Computed values

Q: What does r2SCAN give for Nb48PSi15 (P1, #1)?
A: The computed energy band gap is 0.00 eV.